compound	space group	system	theory	remark	result
wurtzite AlN doped with 16.7% In on the cation sites	-	(0001) film, ε$_{xx}$ = ε$_{yy}$ = -1%, single SQS cell (Al$_{40}$In$_8$N$_{48}$)	DFT-PBEsol	the same calculation in r2SCAN+rVV10 missed its lab check	square of the thickness-mode electromechanical coupling factor k$_t$ 4.4 %
gas-phase dissociation Ti(tBu)Cl3 → TiCl3 + tBu	-	-	B2GP-PLYP-D3(BJ)//ωB97X-D3(BJ)	not checked against measurements	bond dissociation energy at 0 K 2.19 eV
amorphous Al$_2$O$_3$ layer on a bixbyite-structured In$_2$O$_3$(001) substrate	-	O atom (bonded to 4 In at 2.13 to 2.23 Å; 7.5 Å into the bixbyite In2O3 from the interface) in a stack	HSE06 ΔSCF	atoms' shifts narrowly missed their lab check; one small model of the interface	core-level O 1s binding-energy shift (relative to the mean line inside the bixbyite In2O3) 0.00 eV
Mn–Au pair (neutral atoms, isolated)	-	lowest electronic state identified	scalar-relativistic r2SCAN	-	HOMO level at 2.2 Å separation -4.61 eV
amorphous In-Ga-Zn oxide (In:Ga:Zn = 4:1:1)	-	O atom (bonded to 3 In and 1 Zn; 3.69 Å from the defect) at an O vacancy (charge 0; the missing O was bonded to 4 In; nearest metals In at 1.7 Å, In at 1.9 Å, In at 2.4 Å, In at 2.7 Å and In at 3.5 Å)	DFT (r2SCAN)	such values missed their lab check; a learned potential made the glass	¹⁷O quadrupolar coupling constant C_Q -3.68 MHz; quadrupolar asymmetry parameter η$_Q$ 0.34
Sb substituting for one Si atom at a depth of 6.1 Å in Si-terminated CoSi$_2$(111)	-	-	rev-vdW-DF2	-	Sb height above the topmost atoms of the clean surface -6.00 angstrom; off-center displacement of Sb 0.09 angstrom; Sb–Co NN distance 2.41 angstrom; Sb–Si NN distance 2.76 angstrom; Bader charge of the antimony atom 0.35 e; max. host atom displacement 0.21 angstrom
monoclinic HfO$_2$, space group P21/c, doped with europium (12.5% of cation sites) and containing 3.12% compensating oxygen vacancies	-	no applied stress, one SQS realization with cell contents Hf$_{28}$Eu$_4$O$_{62}$	DFT (LDA)	-	mean static relative permittivity at constant strain 17.5; lowest principal low-frequency permittivity at constant strain, electronic plus ionic 15.0; intermediate principal static dielectric constant (strain-clamped) 18.0; highest principal static relative permittivity at constant strain 19.5
Zr-doped β-Ga$_2$O$_3$ (C2/m, 4.17% of Ga sites substituted, 1.6×10²¹ cm⁻³)	-	neutral impurity under periodic boundary conditions, site surrounded by 6 O, site-symmetry group m (C$_s$), cell held at the undoped r2SCAN lattice, without spin-orbit coupling	TASK on r2SCAN geometries	not checked against measurements	E$_F$ − E$_C$ 1.239 eV
SiO2 on Si(001) (model 2)	-	Si dangling bond (backed by three Si, a centre of the Pb family) near the interface, 1.1 Å into the Si from interface 1, total charge 0, reaction: Si• + H2 → Si-H + H	r2SCAN+rVV10	one path at one site in one model; the released atom ends up bonded, not free; the same calculation in HSE06 missed its lab check	forward activation energy 0.83 eV
surface-bound CHCHCC on PtSi (011) in the b < a < c axis setting, Si-terminated	-	-	r2SCAN+rVV10//rev-vdW-DF2	the same calculation in rev-vdW-DF2 missed its lab check	E$_f$ (vs. CH$_4$(g), H$_2$(g)) 6.12 eV
aqueous oxidation of the Si-Si bond of SiH2(OH)-SiH2CH3 (a cluster model of carbon-doped silicon) by HO2⁻	-	reactants plus 3 explicit H2O, etchant conc. 1 M, multistep oxidative route	DLPNO-CCSD(T)/CBS//B3LYP-D4 plus ωB97M-V/SMD solvation	this method missed its lab check; the change with temperature is unreliable	log10 of the pseudo-first-order Eyring rate constant per bond in s⁻¹ at 80 °C and 1 mol/L etchant 7.8
CuAl$_2$	I4/mcm	V_Cu–S complex, S coordinated by 5 Al and 1 Cu, one Al displaced from its own site onto the Cu sublattice, vacancy formation energy included, S referenced to S$_2$ gas and removed Cu to elemental Cu	RPBE on rescaled r2SCAN geometries	not checked against measurements	E$_{sol}$ (no ZPE) 0.51 eV; impurity solution energy after r2SCAN zero-point correction 0.53 eV
gas-phase ion-pair formation e⁻ + MgCl(NMe2) → MgCl⁺ + NMe2⁻ + e⁻	-	-	r2SCAN-D4//ωB97X-D3(BJ)	not checked against measurements	thermochemical reaction threshold ΔE(0 K) 9.93 eV
monoclinic HfO$_2$	-	Br$_\text{O}$ center, 3-fold Hf-coordinated O site, mean distance 2.08 Å, total magnetic moment 0 μB for q = +1 and 1 μB for q = 0	hybrid DFT (HSE06)	-	ΔQ (+1/0) 2.29 amu^½ Å; ΔR$_{max}$ between charge states +1 and 0 0.17 angstrom
wurtzite GaN	-	F$_\text{i}$ center, chemical potentials referenced to the elemental phases	hybrid DFT (HSE06)	a lower state may be missing; not checked against measurements	defect formation energy with E$_F$ halfway between the VBM and CBM 0.51 eV; energetically most favorable charge state, Fermi level halfway between VBM and CBM -1 e; E$_f$(q = +1, E$_F$ = E$_{VBM}$) 0.67 eV; E$_f$(q = -1, E$_F$ = E$_{VBM}$) 2.12 eV
rutile TiO$_2$ codoped with 1 Al_Ti and 1 F_O per 8 f.u.	-	minimum-energy configuration among those tried, (110) film with in-plane lattice fixed to IrO$_2$, SG Cm, ideal rutile axes a ≤ b, one domain, 0 K, constant strain	DFT (LDA)	the same calculation in r2SCAN+rVV10 missed its lab check; the cell is polar, so this may be a frozen ferroelectric's response; r2SCAN+rVV10 missed a lab check of how strain shifts anatase's soft mode; undoped rutile TiO2 comes out much too soft	field-induced polarization perpendicular to the film at 1 MV/cm, for the softer field polarity 7.26 μC cm⁻²; stored energy density U (E = 1 MV/cm, out of plane, softer polarity) 3.59 J/cm³
β-Ga$_2$O$_3$	C2/m	N$_\text{O}$–N$_\text{O}$, charge 0, on the O site with 3 Ga at 1.84 to 1.94 Å, atom: O with 4 Ga at 1.87 to 2.10 Å, 2.7 Å from the defect	PBEsol ΔSCF on r2SCAN geometries	such values missed their lab check	O 1s BE shift referenced to the same crystallographic site in the pristine host -0.13 eV; O 1s core-level binding energy shift relative to the average over O sites in the perfect crystal -0.02 eV
an isolated pair of neutral Cr and I atoms	-	lowest electronic state found, classical scattering by the repulsive part of the potential, Cr striking I at rest, by laboratory energy	scalar-relativistic r2SCAN	not checked against measurements	nuclear stopping cross-section ε$_n$ at an incident energy of 141 eV 273 eV Å²; nuclear stopping cross-section ε$_n$ at an incident energy of 423 eV 504 eV Å²; nuclear stopping cross-section ε$_n$ at an incident energy of 1410 eV 869 eV Å²; nuclear stopping cross-section ε$_n$ at an incident energy of 4229 eV 1360 eV Å²
gaseous IrCl(PF3)	-	name: chloro(trifluorophosphine)iridium	ωB97M-V//ωB97X-D3(BJ)	-	ground-state multiplicity 3
rock-salt HfN	Fm$\bar{3}$m	-	r2SCAN with spin–orbit coupling + Boltzmann transport	the same calculation in r2SCAN missed its lab check	phonon contribution to the electrical resistivity at 295 K 16.1 μΩ cm; phonon contribution to the electrical resistivity at 373 K 21.2 μΩ cm; phonon contribution to the electrical resistivity at 673 K 40.2 μΩ cm
scission of surface-bound Rh(CH$_3$)(CO)$_2$ into surface-bound Rh(CO)$_2$ and CH$_3$ on Rh(211)	-	-	optB88-vdW//rev-vdW-DF2	this method puts whole depositions too far uphill	ΔE of reaction with adsorbates at infinite separation -0.26 eV
Be and Si co-doped wurtzite GaN (12.5% and 12.5% of cation sites, respectively)	-	no applied stress, one SQS realization with cell contents Ga$_{36}$Be$_6$Si$_6$N$_{48}$	r2SCAN+rVV10	-	average AIM (Bader) charge of Ga 1.66 e; average AIM (Bader) charge of Si 3.15 e; average AIM (Bader) charge of Be 1.73 e; average AIM (Bader) charge of N -1.86 e
H adsorbed on clean Cu(111), coverage 1.5 nm⁻²	-	reaction H(g) → H(surface), surface area of 0.66 nm² per cell	r2SCAN+rVV10	this method missed its lab check	cumulative average reaction energy up to this coverage, starting from zero -2.70 eV
Cl/Ge(100)-(2×1) with Cl-Ge-Ge-Cl dimers	-	etch step (*Ge)2(*GeCl)GeCl + NH3(g) → (*Ge)2(*GeCl)Ge(NH2) + HCl(g) (NH3 replacing Cl), simulation cell of 1.28 nm²	HSE06-D3(BJ)//r2SCAN+rVV10	r2SCAN+rVV10 missed its lab check on barriers; the saddle may be that of another motion	barrier height ΔE‡ above the adsorbed pre-reaction complex 0.84 eV; energy of the transition state with respect to the infinitely separated reactants 0.45 eV; energy barrier for the reverse reaction, starting from an intermediate 0.08 eV; overall E$_a$ (max. rise from any state to a later one, incl. desorption) 1.02 eV
NH3 adsorbed on Ru(0001) precovered with 1.3 chd per nm²	-	1.59 nm² cell, chd: 1,3-cyclohexadiene	r2SCAN+rVV10//rev-vdW-DF2	the same calculation in rev-vdW-DF2 missed its lab check on clean surfaces; the search may have missed a lower arrangement of the layer	adsorption energy ΔE$_{ads}$ (exothermic negative) -1.11 eV
first-order saddle point along the gas-phase silylation pathway from ZrCl$_4$ + Si$_2$H$_6$ to Zr(SiH$_3$)Cl$_3$ + SiH$_3$Cl	-	singlet reaction channel	ωB97X-D3(BJ)	-	interatomic distance R(Si-Cl) of the incipient bond 2.20 angstrom; BO_Mayer(Si–Cl) of the forming bond 0.81
the reaction Ni(iPr-dad)2(g) + 25/2 AlH(CH3)2(g) → NiAl(s) + 23/2 AlH2(CH3)(g) + 17/2 CH3CCH(g) + 4 HCN(g) + 12 H2(g)	-	iPr-dad: 1,4-diisopropyl-1,4-diazabutadiene	r2SCAN+rVV10//rev-vdW-DF2	this method missed its lab check, putting depositions too far uphill	reaction energy (electronic) 35.89 eV; ΔG at 200 °C with each gas at 1 bar 16.99 eV; ΔG at 300 °C with each gas at 1 bar 13.88 eV; ΔG at 400 °C with each gas at 1 bar 10.79 eV
water interstitial (H2O or 2 OH) in a-InGaZnO$_4$ (low density, 5.24 g cm⁻³)	-	at a site beside a void where it rests at charge 0 as two hydroxyls, with O bonded to Zn at 2.11 Å, In at 2.19 Å, Zn at 2.23 Å, and O bonded to Zn at 1.95 Å, Zn at 1.95 Å, Fermi level at the conduction band minimum, against water vapour	DD-PBE0	a learned potential made the glass; not checked against measurements, and a related check on crystals missed; without dispersion; one site in one model	energy of formation for charge state 0 -1.01 eV
Al atom inserted into amorphous HfSiO$_4$	-	charge state +1, averaged over cells	DFT (r2SCAN)	a learned potential made the glass	Bader charge of Al at the transition state of migration 1.68 e; total magnetization at the diffusion saddle point 0 μB; Al nearest-neighbor distance at the top of the migration barrier 1.82 angstrom; elastic strain energy of the glass network at the migration transition state 4.86 eV
BN	F-43m	O on N's site next to a vacancy of N, charge 0	DFT (r2SCAN)	such values missed their lab check, which had only other elements	initial-state B 1s BE shift vs. pristine bulk (one atom at 1.5 Å from the defect center, lower-valued of 2 distinct environments there) 0.63 eV; initial-state B 1s core-level binding energy shift relative to the pristine crystal, averaged over 2 atoms at 1.5 Å from the defect center (higher value of 2 inequivalent site types at that distance) 0.71 eV; initial-state shift in B 1s core-electron binding energy (ΔCEBE) from its perfect-crystal value, for a single atom 2.4 Å from the defect center -1.02 eV; initial-state shift in B 1s core-electron binding energy (ΔCEBE) from its perfect-crystal value, for a single atom 3.0 Å from the defect center 0.41 eV; initial-state shift in B 1s core-electron binding energy (ΔCEBE) from its perfect-crystal value, for a single atom 4.1 Å from the defect center -1.67 eV
Al(CH$_3$)I$_2$(ads) on Mo(110)	-	-	rev-vdW-DF2	a bond is so stretched that an adsorbate may be little more than its pieces; a pose with a barely broken bond is lower; some starts fell apart, so it may be short-lived	d$_{min}$(Al–Mo), adsorbate Al to surface Mo 2.66 angstrom; d$_{min}$(I–Mo), adsorbate I to surface Mo 2.79 angstrom; aluminum–carbon bond length in the adsorbate 1.97 angstrom; carbon–hydrogen bond length in the adsorbate 1.10 angstrom; aluminum–iodine bond length in the adsorbate 3.15 angstrom
Σ7 (111) twist grain boundary in fcc Ir	-	-	DFT (r2SCAN)	-	distance from the center of the largest interstitial hole to the nearest nucleus 1.99 angstrom